Cd3SeTe2 in P-4m2, point defect I_Te (site 2 of 3), 1 out of 8 by PET-MAD-S 1.6+D3(BJ) (machine-learned potential) → ΔE_sub 0.3 eV
YCo2AlC in Cmcm, point defect Rh_Co, 1 out of 12 by r2SCAN → ΔE_sub -0.9 eV